cubic diamond (carbon), pair made of a substitutional As impurity and a H interstitial, net spin 1 μB at charge +1 and 0 μB at charge 0, in a metastable form at charge 0; HSE06 (remark: the pair isn't bound at some charges); transition level above valence band (+1/0): 2.74 eV; transition level below conduction band (+1/0): 2.55 eV
N2H4* dissociation to 2 NH2* on the Ru(0001) surface covered with 2.0 CH2CHCHCH2 per nm², 1.02 nm² cell; harmonic transition-state theory on optB88-vdW//rev-vdW-DF2 (remark: the same calculation in rev-vdW-DF2 missed its lab check on clean surfaces' barriers; any barrier to entering the layer is left out); log10 of the reaction probability per collision from the gas (300 °C, if the layer doesn't block it): 0.0
α-cristobalite SiO2(101) terminated by 4.9 non-geminal single silanol groups per nm², reaction O-H* + ZrCp(NMe2)3 → O-Zr(C5H5)(NMe2)2* + HNMe2 (first ligand exchange), 1.63 nm² cell; RPBE//r²SCAN+rVV10 (remark: r2SCAN+rVV10 missed its lab check on barriers; a barrierless path may exist; a higher saddle may lie on the way; the saddle covers only a later part of the step; the saddle covers only part of the step); reverse barrier (from the adsorbed products): -0.13 eV
niobium trialuminide in I4/mmm, Pt diffusion via vacancies, on Al's site, paired with a vacancy of Al; RPBE on r²SCAN geometries (remark: not checked against measurements); solute-vacancy binding energy (positive if they attract): -0.22 eV
interstitial H atom beneath the Mo(111) surface, 1.9 H atoms/nm², most stable site 2.15 to 4.3 Å deep; r²SCAN+rVV10 on rescaled rev-vdW-DF2 geometries (remark: the same calculation in rev-vdW-DF2 missed its lab check on pure metals); energy relative to H on the surface: 1.12 eV
Mo solute at the fcc Rh Σ3 (111)[1-10] STGB (coherent twin), 1.33 solute atoms per nm²; PBEsol (remark: the same calculation in r2SCAN missed its lab check); segregation energy from its most stable site in bulk Rh (negative if bound) (most stable site): -0.06 eV
Ga2O3 with an amorphous structure, Ga atom (bonded to 4 O at 1.83 to 1.86 Å), defect-free, quenched sample 7; LAK on r²SCAN geometries (remark: such values missed their lab check; a learned potential made the glass); quadrupole coupling C_Q of ⁷¹Ga: 14.8 MHz
baddeleyite (zirconia), Pt at the Zr position, net spin 0 μB at charge 0 and 1 μB at charge -1; HISS + one-dimensional multiphonon theory with HSE06 coupling (remark: one charge is never the lowest (negative U); the host also self-traps holes; other routes probably dominate; depends on where the coupling is taken; such values missed their lab check badly, and real capture can be far faster); direct multiphonon capture cross-section at 300 K (hole capture at charge -1): 1.6e-22 cm²
gas-phase reaction [GaH2Me]2 → 2 GaH2Me; a collision-limit estimate on CCSD(T)//PBE0-D3(BJ) (remark: not checked against measurements); log10 of an upper bound on the high-pressure rate constant in s⁻¹ (200 °C): 7.0; log10 of an upper bound on the high-pressure rate constant in s⁻¹ (300 °C): 9.0; log10 of an upper bound on the high-pressure rate constant in s⁻¹ (400 °C): 10.4
the gas-phase protolysis RhClI2 + HI → RhI3 + HCl; ωB97M-V//ωB97X-D3(BJ) (remark: this method missed its lab check on transition metals' reaction enthalpies; a ground state's spin is unsure); reaction enthalpy at 298 K: -48.9 kJ/mol; Gibbs energy of reaction at 100 °C and 1 bar: -42.6 kJ/mol; Gibbs energy of reaction at 200 °C and 1 bar: -40.8 kJ/mol; Gibbs energy of reaction at 300 °C and 1 bar: -39.0 kJ/mol; Gibbs energy of reaction at 400 °C and 1 bar: -37.1 kJ/mol
a shorted capacitor of wurtzite Al0.67Sc0.33N (0001) between Mo(110) electrodes, 8 cation planes thick, ordered alloy with zigzag chains of the rarer cation, bcc Mo strained to fit the film, single domain, with Mg in place of all the outermost cations at its top interface, at the bottom electrode; spin-polarized r²SCAN+rVV10 on geometries relaxed without spin (remark: the same calculation in r2SCAN+rVV10 missed its lab check; an interface reacted; includes any change in the interface's bonding); change in the electron barrier on polarization switching (pointing away from the electrode minus toward it): -0.51 eV
4H-SiC(11-20), clean before adsorbing 11.2 F nm⁻², reaction HF(g) → F(surface) + 1/2 H2(g), 1.07 nm² cell; r²SCAN+rVV10 (remark: this method missed its lab check on metals; a rebuilt layer, which a real surface needn't reach); mean reaction energy (from zero up to this coverage): -1.79 eV
SiH2Cl2* → SiHCl2* + H* on NiSi2(111), Si-terminated, 1.7 PF3 nm⁻² precoverage, 1.15 nm² cell; RPBE//rev-vdW-DF2 (remark: an adsorbed state may be short-lived); reverse activation barrier from the separately adsorbed products: 1.39 eV
amorphous In-Zn oxide (In:Zn = 5:1), O atom (bonded to 4 In at 2.19 to 2.34 Å), defect-free, quenched sample 4; LAK on r²SCAN geometries (remark: such values missed their lab check; a learned potential made the glass); quadrupole coupling C_Q of ¹⁷O: 1.99 MHz
gaseous InOI, name: iodooxoindium; G0W0@ωB97X-D3(BJ)//ωB97X-D3(BJ); binding energy of occupied level 1 (counted from the highest, with levels of like energy grouped): 9.5 eV
bond cleavage in adsorbed CCHCHCHCHC yielding CCHCHCCHC* + H* on the Mo/Si termination of tetragonal MoSi2(110); harmonic transition-state theory on optB88-vdW//rev-vdW-DF2 (remark: the same calculation in rev-vdW-DF2 missed its lab check on barriers; the barrier may be too low, as DFT didn't follow the whole path); log10 of the forward rate constant in s⁻¹ (200 °C): 4.1; log10 of the forward rate constant in s⁻¹ (300 °C): 5.7; log10 of the forward rate constant in s⁻¹ (400 °C): 6.9; log10 of the backward rate constant in s⁻¹ (300 °C, per site at unit coverages): 5.2